Computed values

At the PBE0 level, GdLaO₃ (P3m1) shows a largest single-site spin moment (m_max) of 6.847 Bohr magnetons.